Calculated properties

We ran a mean-field microkinetic model on r²SCAN+rVV10//rev-vdW-DF2 (worse than guessing on published processes) on thermal-mode ALD Ru on Ru(0001) (precursor: Ru(Me-amd)2(CO)2, co-reactant: H2O) (doses: 10 Pa for 2 s then 100 Pa for 10 s, with 5 s purges, Me-amd: N,N'-dimethylacetamidinate) (remark: this model missed its lab check; the model has no sink for the precursor's carbon, so any that stays limits growth; no growth of Ru, with solid C favoured; that may be false, as this functional puts deposition too far uphill) and found that its net Ru growth per cycle (100 °C) is 0.00 atoms/nm² and its net Ru growth per cycle (200 °C) is 0.0062 atoms/nm². We ran a mean-field microkinetic model on RPBE//rev-vdW-DF2 (worse than guessing on published processes) on thermal ALD of RuSi on Ru/Si-terminated CsCl-type RuSi(110) from Ru(tmm)(CO)3, then Si2H6 (doses: 10 Pa for 2 s then 100 Pa for 10 s, with 5 s purges, tmm: trimethylenemethane) (remark: this model missed its lab check; the model has no sink for the precursor's carbon, so any that stays limits growth; no growth of RuSi; that may be false, as this functional puts deposition too far uphill) and found that its net Ru growth per cycle (400 °C) is 0.00 atoms/nm² and its net Si growth per cycle (400 °C) is 0.00 atoms/nm².